Simulation summary

| formula | space group | case | method | electron work function [eV] |
|---|---|---|---|---|
| Ba4Zn2In (10-11) surface | #166 | 14.6 Å slab | r²SCAN+SOC | 2.28 |
| Co3Ni8 (100) surface | #12 | 11.3 Å slab | hybrid DFT (HSE06) | 4.12 |